Calculated properties

TiSiO4 (Cmmm), (010) surface, 9.6 Å film / DFT-PBE / surface energy γ 1.07 J/m^2
PtCdAl2 (P-3m1), (10-10) surface, 14.2 Å film / DFT-PBE (remark: doubtful: it includes the strain energy of another functional's geometry) / surface energy γ 1.01 J/m^2
LaY3O6 (Cm), (010) surface, 7.3 Å film / DFT-PBE (remark: doubtful: it includes the strain energy of another functional's geometry) / surface energy γ 1.11 J/m^2
InGaAl2N4 (Cm, No. 8), (010) surface, 8.1 Å slab / DFT-r2SCAN / surface energy γ 1.91 J/m^2
zincblende aluminum monophosphide (F-43m, No. 216), (110) surface, 9.7 Å slab / DFT-PBE / surface energy γ 0.90 J/m^2
CdZn2S2Se (P3m1, No. 156), (11-20) surface, 3.9 Å slab / DFT-r2SCAN / surface energy γ 0.30 J/m^2
B20 nickel monosilicide (P213, No. 198), (110) surface, 9.5 Å slab / DFT-r2SCAN / surface energy γ 1.05 J/m^2
C40 tantalum disilicide, (0001) surface, 8.7 Å slab / DFT-PBEsol / surface energy γ 2.60 J/m^2
B2NP (R3m, No. 160), (11-20) surface, 7.3 Å slab / PET-MAD-S 1.6 (machine-learned potential) / surface energy γ 0.61 J/m^2
SiS2 (silicon(IV) sulfide) (Pa-3, No. 205), (001) surface, 11.4 Å slab / MS2 (remark: doubtful: it includes the strain energy of another functional's geometry) / surface energy γ -1.48 J/m^2
BaMg2N2 (P2/m, No. 10), (110) surface, 8.0 Å slab / PET-OMAD-S (machine-learned potential) / surface energy γ 0.19 J/m^2
zincblende zinc monoselenide, (110) surface, 6.1 Å slab / DFT (LDA) (remark: doubtful: it includes the strain energy of another functional's geometry) / surface energy γ 0.54 J/m^2; vs measured: surface energy 0.6 J/m² ((110) face, fracture energy, fracture experiments)
ZrMoN2 (P-6m2, No. 187), (11-20) surface, 6.0 Å slab / DFT-PBE / surface energy γ 1.57 J/m^2
Ti3Cu2Al (Pmmn, No. 59), (010) surface, 16.7 Å slab / DFT-r2SCAN (remark: doubtful: it includes the strain energy of another functional's geometry) / surface energy γ 2.17 J/m^2
orthorhombic BaI2 (Pnma), (001) surface, 5.4 Å film / rSCAN (remark: doubtful: it includes the strain energy of another functional's geometry) / surface energy γ 0.07 J/m^2
CoNiGeSi (Pmm2, No. 25), (110) surface, 9.0 Å slab / DFT-PBEsol (remark: doubtful: it includes the strain energy of another functional's geometry) / surface energy γ 1.28 J/m^2
CuPt-ordered Ga0.5Al0.5As, (11-20) surface, 14.0 Å slab / PET-MAD-S 1.6 (machine-learned potential) / surface energy γ 0.78 J/m^2
Mo2Ga5 (P4/mbm), (100) surface, 13.7 Å film / DFT (LDA) (remark: doubtful: it includes the strain energy of another functional's geometry) / surface energy γ 1.82 J/m^2
In3PSb2 (Imm2), (010) surface, 13.4 Å film / PET-OMat-S (machine-learned potential) / surface energy γ 0.34 J/m^2
CoAu (P4/mmm, No. 123), (110) surface, 7.8 Å slab / EAM (force field) / surface energy γ 1.41 J/m^2
ZrNbC2 (R-3m), (11-20) surface, 6.5 Å film / DFT-PBE / surface energy γ 3.09 J/m^2
TaV2W3 (Cmmm, No. 65), (010) surface, 8.9 Å slab / DFT (LDA) / surface energy γ 3.13 J/m^2
Zn3S2Se (P3m1, No. 156), (11-20) surface, 5.8 Å slab / PBE+D3(BJ) (remark: doubtful: it includes the strain energy of another functional's geometry) / surface energy γ 0.65 J/m^2
RuCuAl4 (I422), (100) surface, 5.9 Å film / r2SCAN+SOC (remark: doubtful: it includes the strain energy of another functional's geometry) / surface energy γ 1.81 J/m^2